Simulation summary

formula & symmetry & method & bulk modulus B$_0$ [GPa] \\
\hline
Co$_2$AlO$_4$ & Imma, No. 74 & DFT (r2SCAN) & 219 \\
Cu2HgSnSe3S & Cm & DFT (r2SCAN) & 62 \\
ScV$_3$O$_9$ & P2$_1$, No. 4 & r2SCAN+rVV10 & 135 \\
La$_2$MgSnO$_6$ & P2$_1$/c, No. 14 & DFT (r2SCAN) & 148 \\